Simulation summary

PBEsol+DMFT gives Au2 Co3 Mn2 N1 Ni1 in Fmm2, no. 42 a largest lasting moment of a d shell in the paramagnet of 3.609 μB and a largest instantaneous moment of a d shell of 3.765 μB.
PBEsol+DMFT gives Fe1 Ga1 Pt2 in P4/mmm, no. 123 a largest lasting moment of a d shell in the paramagnet of 2.643 μB and a largest instantaneous moment of a d shell of 2.812 μB.